Simulation summary

Formula	Case	Functional	Remark	Result	expt.
clinopyroxene magnesium metagermanate	(001) surface plane, 7.7 Å film	PBE	-	ionization potential 6.41 eV	-
cubic strontium difluoride	(311) surface plane, 10.4 Å film	PBE	doubtful: it includes the strain energy of another functional's geometry	surface energy 0.88 J/m2	SrF2 (fluorite, Fm-3m): surface energy = 0.42 J/m² (controlled cleavage)